DFT results

We ran HSE (25% exact exchange, 33% in cubic BN) on BP grown at 1100 °C (anion share 0) with Be at a doping level of 10^19.6 cm⁻³ and found that its acceptor level E_A is 0.0820 eV.
When zinc-doped c-GaN with a doping level of 10^15.2 cm⁻³, grown in 10^0 bar of hydrogen at 1250 °C (anion share 1) and post-annealed at 1250 °C is calculated with VASP (PBEsol) (remark: hydrogen from H2 or its compound with the anion, whichever gives it the lower chemical potential), the acceptor level E_A is 0.179 eV.
We ran VASP (PBEsol with hybrid band edges) on cubic GaN doped with magnesium to a concentration of 10^15 cm⁻³ and grown at 750 °C and anion share 1 and found that its acceptor level E_A is 0.127 eV.
We ran VASP (PBEsol) on Cu₂O grown at 1100 °C (anion share 1) with Na at a doping level of 10^16 cm⁻³ and found that its acceptor level E_A is 0.145 eV.
When ZnSe with a ZnTe content of 15% and lithium doping of 10^18.2 cm⁻³, for a growth temperature of 1000 °C and an anion share of 1 is calculated with HSE (33% exact exchange) with PBEsol spin-orbit shift, the acceptor level E_A is 0.0764 eV.
We ran HSE06 with PBEsol spin-orbit shift on a crystal of WS₂ with niobium doping of 10^20.7 per cm³, thermally annealed at 425 °C following 925 °C growth at anion share 0.8 under hydrogen at 10^−3.5 bar (remark: hydrogen from H2 or its compound with the anion, whichever gives it the lower chemical potential) and found that its acceptor level E_A is 0.177 eV.
When CdTe with a ZnTe content of 25% and lithium doping of 10^20.6 cm⁻³, for a growth temperature of 1000 °C and an anion share of 1 is calculated with HSE (33% exact exchange) with PBEsol spin-orbit shift, the acceptor level E_A is 0.0485 eV.
We ran HSE (33% exact exchange) with PBEsol spin-orbit shift on ZnTe, doped with 10^19.7 cm⁻³ Li, grown at 900 °C with anion share 1 and found that its acceptor level E_A is 0.0447 eV.
We ran HSE (33% exact exchange) with charged-cell correction on GaP grown at 850 °C (anion share 0.55) with Mg at a doping level of 10^17.05 cm⁻³ and found that its acceptor level E_A is 0.0392 eV.
We ran HSE (33% exact exchange) with PBEsol spin-orbit shift on ZnTe with 11% ZnSe, doped with 10^20.35 cm⁻³ Li and 10^20.2 cm⁻³ Al, grown at 1000 °C with anion share 0.8 and found that its acceptor level E_A is 0.0488 eV.
We ran HSE (25% exact exchange in Si, 33% in Ge) on Si:B (N_B = 10^19.4 cm⁻³, T_growth = 900 °C) and found that its acceptor level E_A is 0.0283 eV.
When SnS grown at 350 °C (anion share 1) with Na at a doping level of 10^18.75 cm⁻³ is calculated with HSE (33% exact exchange), the acceptor level E_A is 0.00140 eV.
When a crystal of SnSe with sodium doping of 10^19.9 per cm³, thermally annealed at 275 °C following 700 °C growth at anion share 1 under hydrogen at 10^−2.5 bar is calculated with HSE (33% exact exchange), the acceptor level E_A is 0.00300 eV.
When zinc-doped CuGaSe₂ with a dopant concentration of 10^20.7 cm⁻³, grown at 950 °C with anion and copper shares of 0.85 and 1 respectively is calculated with our DFT code (r²SCAN), the acceptor level E_A is 0.0408 eV, the common logarithm of the solubility per cubic centimeter is 21.29 and the thermodynamic supersaturation is -0.168 eV.
When a crystal of GeO₂ with aluminum doping of 10^15.6 per cm³, thermally annealed at 1000 °C following 1000 °C growth at anion share 1 under hydrogen at 10^0 bar is calculated with HSE (33% exact exchange) with charged-cell correction (remark: hydrogen from H2 or its compound with the anion, whichever gives it the lower chemical potential), the acceptor level E_A is 0.692 eV.
When SnO grown at 450 °C (anion share 1) with Tl at a doping level of 10^17.5 cm⁻³ is calculated with HSE (33% exact exchange) with charged-cell correction, the acceptor level E_A is 0.0606 eV.